DFT results

According to r²SCAN molecular dynamics, the recoil ejection of SiF from the surface of Si(100)-(2×1), with one F on each dimer atom (kick along the outward normal to the group SiF as a whole, which has 3 Si-Si bonds to the surface and whose Si lies 1.51 Å below the highest atom, 1.18 nm² cell at 0 K, one trajectory after a recoil of 8.553 eV) has an outward normal displacement Δz of SiF at 8.97 fs of 0.52 Å, an outward normal displacement Δz of SiF at 18.77 fs of 1.03 Å, an outward normal displacement Δz of SiF at 30.52 fs of 1.52 Å, an outward normal displacement Δz of SiF at 45.05 fs of 2.03 Å, an outward normal displacement Δz of SiF at 60.59 fs of 2.51 Å and an outward normal displacement Δz of SiF at 80 fs of 3.05 Å.